Calculated properties

formula  symmetry  case  theory  largest spin moment on one atom [μB]  largest orbital moment on one atom, in size [μB]
rhombohedral Na2UI6  R-3, #148  atomically thin sheet, 1 layer  r2SCAN+SOC  2.115  1.025